First-principles data

crystal  system  method  remark  intensity-weighted band centre (harmonic) [cm⁻¹]  0→1 transition wavenumber (Morse oscillator estimate) [cm⁻¹]  harmonic wavenumber with deuterium substituted for hydrogen [cm⁻¹]
hydroxylated (101) face of α-cristobalite SiO2 with 4.9 OH nm⁻² present as single silanols  band of the antisymmetric C-H stretch of CH3 bonded to C (mixed with the C-H stretch of CH2 bonded to C and N; 13 modes per cell) at the reacting site after the step O-H* + Hf(NEt2)4 → O-Hf(NEt2)3* + HNEt2, 1.6 nm² surface cell  r2SCAN+rVV10  such values missed their lab check in r2SCAN+rVV10; the product may have lower forms  3094  2965  2290